| formula | functional | interatomic distance from arsenic to the bromine atom of the leaving ligand in the reactant [Å] | total Wiberg-Mayer bond order to the leaving ligand | relaxed bond force constant k$_{relaxed}$ for the bond that dissociates [N/m] | Q$_{Bader}$(L), L = leaving ligand, reactant geometry [e] | ΔE$_{elec}$ for dissociation into unrelaxed fragments [kJ mol⁻¹] |
|---|---|---|---|---|---|---|
| gas-phase reaction AsH2Br → AsH2 + Br | PBE0-D3(BJ) | 2.345 | 0.95 | 198 | -0.40 | 279 |